Computed values

Crystal  Space group  Case  Method  Remark  VBM depth below vacuum [eV]
AuAlS3  Cc  (010) surface, 5.6 Å film  GGA-PBE  -  6.20
NaMo3S3  P63/m  (0001) surface, 8.9 Å film  LDA  -  4.78
ordered Hf0.5Zr0.5S2  -  two-dimensional structure  HSE  -  6.93
ordered Ga0.5Al1.5O3 (11-20) surface  R-3, #148  9.7 Å thick layer  GGA-PBEsol  -  7.40
AlBN2 (11-20) surface  P3m1, #156  8.6 Å thick layer  GGA-PBE  -  5.11
GeS  -  neutral sulfur vacancy (V_{S}) in a sheet, periodic cell with 32 atoms  GGA-PBEsol  doubtful  4.84
AlIn2NP2 (11-20) surface  P3m1, #156  3.8 Å thick layer  r²SCAN  -  5.77
Mg2CaSb2 (0001) surface  P-3m1, #164  22.4 Å thick layer  GGA-PBEsol  -  3.88
Al2GaAs3 (11-20) surface  P3m1, #156  8.0 Å thick layer  GGA-PBE  -  5.22
ZnCdSrAs2 (11-20) surface  P3m1, #156  8.6 Å thick layer  GGA-PBEsol  -  3.95
ZnMg2O3 (10-10) surface  P-3m1, #164  7.8 Å thick layer  GGA-PBE  -  3.85
LiBGeO4 (100) surface  I-4, #82  9.1 Å thick layer  RPBE  -  6.95